With DFT (r2SCAN), we obtain for an added oxygen atom in amorphous Ti35Si22N43 (in one cell, at the highest saddle of the easiest endless path, with nearby atoms Si 1.70, Ti 1.98, Ti 2.09 Å away) (remark: a learned potential made the glass) a Bader charge QB of oxygen of -1.49 e, an est. partial vol. of O of 3.8 Å3, a change in the cell's magnetic moment on adding O of 1.14 μB and a max. displacement u_max of the host atoms (reached by Si) of 0.76 Å.
With B2GP-PLYP-D3(BJ)//ωB97X-D3(BJ), we obtain for the gas-phase dissociation SnMe3(vinyl) → SnMe2(vinyl) + CH3 (remark: not checked against measurements) a bond dissociation energy D_0 of 2.90 eV.
With scalar-relativistic LDA, we obtain for the isolated neutral Ga–Hg diatomic system (state: lowest found, energy reference: free atoms) (remark: not checked against measurements) an interatomic potential at 2.4 Å of -0.552 eV and an interatomic potential at 2.6 Å of -0.664 eV.
Calculations on AlMe3 adsorbed on amorphous Si2N2O with 1.7 NH2, 3.4 OH and 3.4 NH per nm² (associative (non-dissociative) adsorption at 0.85 nm⁻²) with r2SCAN+rVV10 (remark: one small patch, and a learned potential made the glass; the surface is metastable, as it has a lower form) yield a shortest Al_ads–O_surf bond distance of 1.96 Å and a largest change in Al-C bond length on adsorption of 0.032 Å.
With DFT (r2SCAN), we obtain for an O atom (bonded to 2 Ga and 1 Zn; 3.59 Å from the defect) at an O vacancy (charge 0; the missing O was bonded to 1 In, 2 Ga and 1 Zn; nearest metals Zn at 1.7 Å, Ga at 1.8 Å, Ga at 1.9 Å, In at 2.5 Å and Zn at 3.7 Å) in low-density amorphous structure of InGaZnO4 at 5.24 grams per cubic centimetre (remark: such values missed their lab check; a learned potential made the glass) a C_Q(¹⁷O) of 3.60 MHz and an EFG asymmetry parameter η of 0.61.
Calculations on thermal ALD of CoAl on Al/Co-terminated CoAl(110) from Co(EtCp)2, then Al(CH3)3 (doses: 10 Pa for 2 s then 100 Pa for 10 s, with 5 s purges) with a mean-field microkinetic model on RPBE//rev-vdW-DF2 (worse than guessing on published processes) (remark: this model missed its lab check; the model has no sink for the precursor's carbon, so any that stays limits growth; no growth of CoAl, with solid C favoured; that may be false, as this functional puts deposition too far uphill) yield a net per-cycle Al growth at 100 °C of 0.00 atoms/nm², a net per-cycle Co growth at 100 °C of 0.00 atoms/nm², a net per-cycle Al growth at 200 °C of 0.00 atoms/nm², a net per-cycle Co growth at 200 °C of 0.00 atoms/nm², a net per-cycle Al growth at 300 °C of 0.00 atoms/nm² and a net per-cycle Co growth at 300 °C of 0.00 atoms/nm².
With ωB97X-D3(BJ), we obtain for the gas-phase abstraction SiHF3 + H → SiF3 + H2 a ΔS‡(298 K, 1 bar) relative to separated reactants on the doublet surface of -86.4 J/(mol K) and a ΔE_ZPE (doublet TS minus separated reactants) of -4.3 kJ/mol.
With PBE0-D3(BJ)//ωB97X-D3(BJ), we obtain for the gas-phase dissociative ionization e⁻ + SnH3Br → SnH3 + Br⁺ + 2 e⁻ (remark: not checked against measurements) a thermodynamic energy threshold E_thr at 0 K of 15.14 eV.
With HSE06 on r2SCAN geometries, we obtain for substitutional Se solute on the N site at the (0001) deformation fault (I2) in GaN (gallium(III) nitride) (P63mc) (charge state +1) (remark: not checked against measurements) a dopant segregation energy at the site closest to the fault plane, taken from the side of the polar fault with the lower dopant energy, negative values meaning segregation is favored of -0.025 eV and a dopant segregation energy at the most favorable site near the fault, taken from the side of the polar fault with the lower dopant energy, negative values meaning segregation is favored of -0.038 eV.
With scalar-relativistic r2SCAN, we obtain for the Hg–Hg pair (neutral atoms, isolated) (most stable electronic state found within the spin-unrestricted approach) a number of spin-up minus spin-down electrons with the atoms 1.1 Å apart of 2, a number of spin-up minus spin-down electrons with the atoms 1.2 Å apart of 2, a number of spin-up minus spin-down electrons with the atoms 1.3 Å apart of 2, a number of spin-up minus spin-down electrons with the atoms 1.4 Å apart of 2, a number of spin-up minus spin-down electrons with the atoms 1.5 Å apart of 2 and a number of spin-up minus spin-down electrons with the atoms 1.6 Å apart of 0.00.
Calculations on the elementary step CH3NC(CH3)(O)NCH3* + * → CH3NC(CH3)O* + CH3N* on Ru(0001) with harmonic transition-state theory on optB88-vdW//rev-vdW-DF2 (remark: the same calculation in rev-vdW-DF2 missed its lab check on barriers) yield a base-10 logarithm of the forward reaction rate constant in s⁻¹ at 200 °C of 10.8, a base-10 logarithm of the forward reaction rate constant in s⁻¹ at 300 °C of 11.3, a base-10 logarithm of the forward reaction rate constant in s⁻¹ at 400 °C of 11.7 and a log₁₀(k_−1/s⁻¹), reverse step, per site with θ = 1 for each reacting adsorbate, T = 300 °C of -4.7.
With hybrid DFT (HSE06), we obtain for interstitial Ta in beta-Si3N4 (P63/m) (charge +2, spin 3/2, about S6 symmetry, nucleus: N with 3 Si at 1.77 to 1.79 Å and 1 Ta at 2.37 Å, 2.37 Å from the atom with the most spin, mean of 6 alike) a ¹⁴N HFC principal value Aii (lowest in magnitude) of -0.22 MHz, an intermediate-magnitude principal value of the ¹⁴N hyperfine tensor of -0.60 MHz, a principal ¹⁴N hyperfine coupling constant of largest magnitude of -1.15 MHz and a core-polarization correction to the ¹⁴N Fermi-contact hyperfine coupling of 0.22 MHz.
Calculations on the gas-phase ligand exchange MoO2I2 + BH3 → MoH(O)2I + BH2I with ωB97X-D3(BJ) yield a bond length r(Mo–I) (reactant 1, reacting bond) of 2.57 Å, a Mayer bond order of the first reactant's reacting molybdenum–iodine bond of 1.12, a Mo Hirshfeld charge (first reactant) of 0.75 e, a separation between the B and H atoms of the second reactant's reacting bond of 1.20 Å, a Mayer bond order of the reacting B-H bond in the second reactant of 0.98 and a Hirshfeld charge on B in the second reactant of 0.18 e.
With DFT (r2SCAN), we obtain for Pt diffusion by exchange with a vacancy in MoSi2 (molybdenum disilicide) (I4/mmm) (substitutional on the Si site, paired with V_Si) (remark: this method missed its lab check; may not be converged with the cell's size; an upper bound) an Ea for diffusion at constant cv of 0.64 eV.
With B3LYP-D4/C-PCM, we obtain for the second intermediate along the reaction coordinate for In–N cleavage by HF2⁻ in water (InN modeled as an In(OH)F(H2O)-NHIn(OH)2(H2O) cluster) (3 further explicit waters, etchant at 1 mol/L, a path on which the metal first binds the new group; at this point: with the bond whole and a new group other than water on the metal) an internuclear distance of the scissile In–N bond to the leaving group of 2.197 Å.
Calculations on the gas-phase dissociative electron attachment e⁻ + ZrCp(NH2)3 → Zr(NH2)3 + Cp⁻ with PBE0-D3(BJ)//ωB97X-D3(BJ) (remark: not checked against measurements) yield a thermodynamic energy threshold E_thr at 0 K of 2.25 eV.